Calculations on INT3 of Si-O bond cleavage in the SiF$_3$-OSi(OH)$_3$ cluster model of SiO$_2$ by H$_3$PO$_4$ in aqueous solution (4 further explicit waters, etchant at 1 mol/L, associative path; at this point: adduct) with B3LYP-D4/C-PCM yield a Si–O(leaving group) distance of 1.894 Å.